Simulation summary

* pair of neutral Zn and In atoms in vacuum, lowest electronic state found, positive if the In end is positive: scalar-relativistic r²SCAN dipole moment with the atoms 1.3 Å apart 0.10 D, dipole moment with the atoms 1.4 Å apart 0.07 D, dipole moment with the atoms 1.5 Å apart 0.00 D, dipole moment with the atoms 1.6 Å apart -0.11 D, dipole moment with the atoms 1.8 Å apart -0.21 D, dipole moment with the atoms 2 Å apart -0.25 D
* interstitial H in amorphous In-Ga-Zn oxide (In:Ga:Zn = 2:3:1), charge -1, with H bonded to Zn at 1.65 Å, Ga at 1.69 Å, and 2.35 Å from the nearest O: r2SCAN (remark: a learned potential made the glass; this method's wavenumbers just missed their lab check) wavenumber of the stiffest harmonic H mode 1742 1/cm, Bader atomic charge of H -0.42 e
* the gas-phase dissociative ionization e⁻ + PhEt → Ph⁺ + C2H5 + 2 e⁻, parent molecule: ethylbenzene: r²SCAN-D4//ωB97X-D3(BJ) E$_{th}$ (thermochemical, 0 K) 12.16 eV
* wurtzite GaN doped with 8.33% Sc on the cation sites, (0001) film at +3% biaxial strain, one quasi-random Ga44Sc4N48 cell: r2SCAN (remark: not checked against measurements) lattice constant a 3.309 angstrom, unit-cell parameter c 5.105 angstrom
* amorphous InGaZnO$_4$ (a-InGaZnO$_4$), O atom (bonded to 2 In, 1 Ga and 1 Zn; 3.91 Å from the defect) at an O vacancy (charge +2; the missing O was bonded to 1 In and 2 Ga; nearest metals Ga at 1.9 Å, Ga at 2.2 Å, In at 2.3 Å, Zn at 2.8 Å and Zn at 2.9 Å): HSE06 on r²SCAN geometries (remark: such values missed their lab check; a learned potential made the glass) ¹⁷O QCC (C_Q) 5.14 MHz
* dissociation of Al(CH$_3$CH(CH$_2$)CH$_3$)F$_2$* into Al(CH$_3$CH(CH$_2$)CH$_3$)F* and F* on Al-terminated γ-TiAl(110): harmonic transition-state theory on r²SCAN+rVV10//rev-vdW-DF2 (remark: the same calculation in rev-vdW-DF2 missed its lab check on barriers; the slab's lower magnetic state isn't used) decadic logarithm of the forward rate coefficient in s⁻¹ at 200 °C 5.5, decadic logarithm of the forward rate coefficient in s⁻¹ at 300 °C 6.8, decadic logarithm of the forward rate coefficient in s⁻¹ at 400 °C 7.8, log10 of the reverse rate constant in s⁻¹ at 300 °C, per site at unit coverages 10.7, log10 of the reactive sticking probability at 300 °C 0.0
* gas-phase reaction TiCl3(OH) → TiCl3 + OH: a collision-limit estimate on ωB97M(2)//PBE0-D3(BJ) (remark: not checked against measurements) upper-bound log10 k(p→∞) at 200 °C, with k in s⁻¹ -30.4, upper-bound log10 k(p→∞) at 300 °C, with k in s⁻¹ -22.2, upper-bound log10 k(p→∞) at 400 °C, with k in s⁻¹ -16.4
* zinc blende boron phosphide (space group F$\bar{4}$3m, #216), sodium substitutional on boron: HSE06 (remark: not converged with the cell's size) full width at half maximum of the emission band at room temperature for hole capture at charge -1 0.28 eV
* silicon-rich hydrogenated amorphous silicon nitride (SiN:H) with 13% H (modelled as Si52N56H16), reaction Si-H + HF → Si-F + H2 of one molecule with one Si-H bond, at one 1.49 Å bond picked for a low product, with the attacked Si bonded to 1 H and 3 N, and the leaving H to 1 Si: transition-state theory on r²SCAN+rVV10 (remark: not checked against measurements; the glass is a bond-switching model; no tunnelling or back reaction) log10 of the pre-exponential factor in s⁻¹ at 900 °C, including the zero-point contribution 13.5
* amorphous 1:1:4 indium-gallium-zinc oxide, metal atom (of those within 4 Å) whose 1s level changes most at an O vacancy (charge +2): LAK on r²SCAN geometries (remark: such values missed their lab check, which had only other elements; a learned potential made the glass; some sites include a lasting rearrangement of the glass) unsigned ¹¹⁵In QCC (C_Q), avg. of 4 In sites 256 MHz, smallest ¹¹⁵In NMR quadrupolar coupling magnitude C_Q among 4 sites where the atom in question is indium 185 MHz, upper end of the range of ¹¹⁵In C_Q magnitudes at 4 indium sites 328 MHz, 1σ dispersion in the magnitude of C_Q (e²qQ/h) for ¹¹⁵In over 4 indium sites 72 MHz
* Pca2₁ Hf$_{0.5}$Zr$_{0.5}$O$_2$ with 12.5% Sb on cation sites, compensated by vacancies on 3.12% of O sites, stress-free, one quasi-random Hf14Zr14Sb4O62 cell, uniform polarization reversal through the tetragonal structure: HSE06 on r²SCAN+rVV10 geometries calculated E$_g$ (at the transition state) 3.38 eV
* the reaction SiClCH3* → CH3* + SiCl* on Co/Si-terminated CoSi(100): optB88-vdW//rev-vdW-DF2 (remark: not checked against measurements) reaction energy E$_{rxn}$, non-interacting separate adsorbates 0.31 eV
* gas-phase reaction Zr(NMe2)3(NEt2) → Zr(NMe2)2(NEt2) + NMe2: PBE0-D3(BJ) (remark: not checked against measurements) bond strength as the dissociation enthalpy at T = 298 K 356.3 kJ/mol, ΔS(298 K, 1 bar) for the reaction 193 J/(mol K)
* MoO2Cl2 adsorbed on bare Pt(111), coverage 0.94 per nm², intact: r²SCAN+rVV10 (remark: the program warned about an electronic state; partly dissociated, with a bond stretched by over 18%) E$_{def}$,surf 0.24 eV, molecular deformation energy on adsorption 3.33 eV, interaction energy of the deformed adsorbate and surface -5.28 eV, nonlocal dispersion component of E$_{ads}$ -0.69 eV, ΔZPE_ads 0.01 eV, maximum harmonic frequency of the adsorbate 1000 1/cm
* threefold-coordinated Si atom bonded to two N and one O, close to the Si$_2$N$_2$O/Si(001) interface, 3.5 Å into the amorphous Si2N2O from interface 1, total charge 0, reaction: Si• + HF → Si-F + H: LC-ωPBE (remark: one path at one site in one model; the released atom ends up bonded, not free; an end point may not be fully relaxed; not checked against measurements) IS energy referenced to the separated reactants, neutral dangling bond and gas-phase HF 0.09 eV, apparent activation energy relative to the separated neutral dangling bond and gas-phase HF 1.08 eV, final-state energy on the reaction path, measured from the unreacted neutral dangling bond and isolated HF -0.39 eV, ΔE(∞), reactants and products each at infinite separation -0.75 eV
* second intermediate in the aqueous cleavage of the Ti-O bond of Ti(OH)3-OTi(OH)3 (a cluster model of TiO2) by HF with H3O⁺, 3 further explicit waters, etchant at 1 mol/L, its parts already together, a path on which the metal first binds the new group; at this point: with the bond whole and a new group other than water on the metal: ωB97M-V/SMD//B3LYP-D4 WBI of the Ti–O bond to the leaving group 0.32, partial charge on the central Ti from IAO population analysis 1.51 e, leaving-oxygen IAO charge -0.77 e, WBI of the newly formed Ti–F bond 0.74